FeSbO₂At in P2₁/m, No. 11 by r2SCAN+rVV10 => electron m* (∥ b) 2.2 m0, effective electron mass along a* 5.7 m0, effective mass of electrons along the crystallographic c axis 20 m0
lithium nickel iron oxide (Li₄NiFeO₆) in C2, No. 5 by r2SCAN+U => electron mass 2° off the [101] direction 1.6 m0, electron m* (∥ b) 4.6 m0, electron mass 3° off the [101̄] direction 5.7 m0
Na3PO2S2 in Pbca by r²SCAN => effective mass of electrons along the crystallographic c axis 0.36 m0, electron m* (∥ b) 0.49 m0, electron effective mass along [100] 0.80 m0
C₁₁H₉N₃O₂ in P2₁, No. 4 by r2SCAN+rVV10 => electron effective mass along [100] 6.2 m0
Mn₂(TeO₃)Br₂ in P2₁/m, No. 11 by r2SCAN+U+rVV10 => effective mass of electrons at an angle of 4° to the normal of the (100) plane 1.0 m0, electron m* (∥ b) 2.5 m0, effective mass m_n* for electrons 4° away from the c axis 3.1 m0
barium molybdenum oxide (BaMoO₃) in C222₁, No. 20 by r2SCAN+U => electron m* (∥ b) 8.5 m0, effective mass of electrons along the crystallographic c axis 12 m0
C₆H₈AgBF₄N₄ in P1̄, No. 2 by r2SCAN+rVV10 => effective mass of electrons at an angle of 18° to the normal of the (100) plane 1.3 m0, electron effective mass at 18° from the b axis 2.0 m0
AgSbSe₂ in C2/c, No. 15 by r2SCAN+rVV10 => electron m* (∥ b) 0.24 m0, effective mass of electrons at an angle of 17° to the normal of the (100) plane 0.35 m0, effective mass m_n* for electrons 17° away from the c axis 0.52 m0
In2GeS4 in C2/m by r²SCAN => m_e* at 4° from a 0.18 m0, electron m* (∥ b) 0.37 m0, electron effective mass along a direction 4° from the reciprocal axis c* 0.44 m0
strontium calcium tantalum oxide (Sr₃CaTa₂O₉) in P2₁/c, No. 14 by r²SCAN => electron m* (∥ b) 0.91 m0, electron effective mass along a direction 3° from the reciprocal axis c* 1.1 m0, m_e* at 3° from a 1.4 m0
sodium lithium zinc fluoride (NaLiZn₂F₆) in C2/c, No. 15 by r²SCAN => effective mass m_n* for electrons 2° away from the c axis 0.64 m0, effective mass of electrons in the plane perpendicular to that direction 0.69 m0
Ce₂(CN₂)NCl in Cmmm, No. 65 by r²SCAN => electron effective mass along [100] 3.8 m0, effective mass of electrons along the crystallographic c axis 4.8 m0, electron m* (∥ b) 14 m0